Compound; Case; Functional; Remark; Binding energy E_b of the gallium 2p3/2 level with respect to the vacuum level of the surface without adsorbates (calibrated to one measured line) [eV]
amorphous InGaZnO₄ with 6.9 OH groups/nm²; "Ga atom (in CH4GaO; bonded to C and O, and to 2 O of the surface) of the adsorbed product of the step O-GaMe2* + H2O → O-GaMe(OH)* + CH4 (earlier: GaMe3 binds at O-H and loses Me as CH4), adsorption density 0.86 nm⁻²"; r2SCAN ΔSCF on r2SCAN+rVV10 geometries; "its lab check passed, but had no case like this; one small patch, and a learned potential made the glass; the surface is metastable, as it has a lower form; its calibration, in a metal, may not carry over; the product may have lower forms"; 1122.44